First-principles data

## AlB2N3 (space group Cm)
PBE results
a: 13.08 Å
cell parameter along the b axis: 2.695 Å
cell parameter along the c axis: 7.430 Å
ρ: 2.671 g cm⁻³
⟨d_NN⟩: 1.544 Å
conventional unit cell angle β: 120.6 deg

## In2AlAs3 (space group I-4m2), (1 0 0) surface, 4.2 Å thin film
r2SCAN results
ionisation energy: 5.42 eV

## RbKGeF6 (space group P3m1)
PBE results
E_form: -2.74 eV atom⁻¹

## ordered GeS0.25Se0.25Te0.5 (space group P2_1/m), 2D sheet, 1 layer thick
rev-vdW-DF2 results
cleavage energy E_cl: 0.52 J m⁻²

## ordered In0.5Al0.5As0.5Sb0.5 (space group R3m), (11-20) surface, 5.8 Å thin film
PBEsol results
remark: doubtful: the cell's symmetry or starting geometry may have kept it from a lower structure
specific surface energy: 0.57 J m⁻²

## La2ReO5 (space group P4/n), neutral Li interstitial, 32-atom cell
PBEsol results
maximum host-atom displacement Δr_max: 0.280 Å

## alpha-LiAlO2 (space group R-3m), (11-20) surface, 5.6 Å thin film
PBEsol results
electron affinity (EA): 2.47 eV

## rhombohedral CrBr3, 2D sheet, 1 layer thick
LDA results
total magnetic moment per atom: 0.75 μB per atom

## ZnAl2O4 spinel (space group Fd-3m)
PBEsol results
theoretical maximum gap around the Fermi energy: 3.986 eV
theoretical electronic gap between occupied and empty levels: 3.986 eV

## Mo3S4Se2 (space group Cm), 2D sheet, 1 layer thick
PBE+D3(BJ) results
⟨d_NN⟩: 2.429 Å
z_max − z_min of the atomic positions: 3.305 Å
a: 3.196 Å
cell parameter along the b axis: 16.59 Å

## MoVS4 (space group P-6m2), Cr at the vanadium position, 1 in every 4 substituted
PBE+D3(BJ) results
a: 3.132 Å
cell parameter along the c axis: 11.77 Å
average distance from the impurity site to the 6 nearest atoms: 2.309 Å
ΔV_atom/V_atom: -1.080 %

## Nb2SeS3Br4 (space group Cm), sheet, 3 layers
r2SCAN+D3(BJ) results
⟨d_NN⟩: 2.426 Å
z_max − z_min of the atomic positions: 17.03 Å
average interlayer spacing: 6.487 Å

## L12 TiNi3, (1 1 1) surface, 4.1 Å thin film
LDA results
density of states within about 0.2 eV of the Fermi energy: 1.175 states/eV per atom

## α-quartz SiO2 (space group P3_121), (0001) surface, 7.4 Å thin film
PBEsol results
ionisation energy: 8.45 eV
lab value: SiO2 (amorphous): ionisation energy 9.4 eV

## TiMoC (space group P3m1), (11-20) surface, 7.5 Å film
PBEsol results
density of states within about 0.2 eV of the Fermi energy: 0.788 states/eV per atom

## CoCu2 (space group I4/mmm)
MEAM (force field) results
elastic tensor component C44: 79.17 GPa